Computed values

We ran r2SCAN+U on CaFe(CO3)2 (P-1, no. 2) and found that its formation energy is -2.06 eV/atom. When Li4Ti5Sb2Te5 (R-3m, no. 166) is calculated with r2SCAN meta-GGA, the density is 5.21 g/cm³, the energy above competing phases is 104 meV/atom, the cohesive energy is 3.68 eV/atom and the states at Fermi level is 0.48 per eV per atom. We ran r2SCAN+U+rVV10 on BiFe3O6 (P21/c, no. 14) and found that its magnetic moment is 0.00 μB/atom. We ran DFT (PBEsol) on Hf3VRu8Ge4 (Pm-3m, no. 221) and found that its density is 12.14 g/cm³, its energy above competing phases is 8 meV/atom and its states at Fermi level is 0.25 per eV per atom. We ran r2SCAN meta-GGA on MgNb2Si (P-1, no. 2) and found that its volume is 17.8 Å³/atom. We ran r2SCAN+rVV10 on BaSbF5 (Pbcm, no. 57) and found that its calculated band gap is 5.18 eV. When InHfTe3 (C2/m) is calculated with r2SCAN+rVV10, the volume is 33.1 Å³/atom. When fcc Fe (Fm-3m) is calculated with r2SCAN meta-GGA, the calculated band gap is 0.00 eV. Experiment gives it a band gap of 0 eV (gamma, metallic, no gap). We ran r2SCAN meta-GGA on GdBiO3 (P63/mmc, no. 194) and found that its largest atomic moment is 6.89 μB, its magnetisation is 0.00 T and its lead of parallel spins over the best other order is -2 meV per magnetic atom. We ran r2SCAN meta-GGA on NiCuSi2 (Cmm2) and found that its volume is 12.5 Å³/atom. We ran r2SCAN meta-GGA on TiV2N3 (P-3m1) and found that its bulk modulus is 273 GPa. When MgZnBeS3 (P21) is calculated with r2SCAN+rVV10, the calculated band gap is 4.14 eV. When AlZr3N5 (P21/c, no. 14) is calculated with r2SCAN+rVV10, the density is 5.50 g/cm³, the energy above competing phases is 44 meV/atom and the cohesive energy is 6.86 eV/atom. When HfInGa2 (P-4m2) is calculated with r2SCAN meta-GGA, the density is 9.29 g/cm³, the energy above competing phases is 37 meV/atom, the cohesive energy is 3.95 eV/atom and the states at Fermi level is 0.29 per eV per atom. We ran derived from AFQMC on cohesion (with the RPA's size correction) on BeGeAs2 (I-42d, no. 122) and found that its correlation contribution to the cohesive energy is 1.68 eV per atom. When NiTh4N4 (I4/mmm, no. 139) (compare: mixture) is calculated with DFT (PBEsol), the volume in PBEsol is 16.21 Å³ per atom and the formation energy in PBEsol is -1.496 eV per atom. When the (211) surface of CoNiB (Ima2) is calculated with r2SCAN meta-GGA, the surface energy is 2.57 J/m2. We ran r2SCAN meta-GGA on CrMnAlC (Pmma, no. 51) and found that its largest atomic moment is 2.38 μB, its magnetisation is 0.00 T, its size of the spin polarisation at Fermi level is 0.00 % and its lead of parallel spins over the best other order is -5 meV per magnetic atom. We ran learned potential, on a structure that it relaxed and DFT didn't on the (001) surface of SrFe4C3 (P4/mmm) and found that its adsorption energy of O by a learned potential, on a structure that it relaxed and DFT didn't is -1.05 eV. We ran r2SCAN+rVV10 on MgMn2Rh2P4 (P21/c, no. 14) and found that its magnetic moment is 0.00 μB/atom. We ran r2SCAN+rVV10 on a (111)-oriented surface of Sc3RhO6 (Ia-3, no. 206) and found that its ionization potential is 5.00 eV. When a (21-30)-oriented surface of wurtzite BeS is calculated with r2SCAN meta-GGA, the surface energy is 0.65 J/m2. We ran r2SCAN+U on Ac2W2O7 (I41/a, no. 88) and found that its formation energy is -2.83 eV/atom. When Cu2Zr2O5 (Immm, no. 71) is calculated with r2SCAN meta-GGA, the volume is 12.0 Å³/atom.